* P42/nmc-phase Hf0.5Zr0.5O2 whose cation sites are 6.25% Nb and whose anion sites are 3.12% N, zero pressure, one Hf15Zr15Nb2O62N2 SQS: r2SCAN+rVV10 average Bader charge of Nb 2.73 e, average Bader charge of Hf 2.74 e, average Bader charge of Zr 2.69 e, average Bader charge of O -1.35 e, average Bader charge of N -1.57 e